{"formula": "trigonal Cd3Zn3STe5", "sg": "#156", "xc": "GGA-PBEsol", "cell volume per atom [Å3/atom]": 29.5}
{"formula": "monoclinic Mg5ZnO6 (magnesium zinc oxide)", "sg": "#12", "xc": "PW91", "calculated minimum vertical band gap [eV]": 3.933}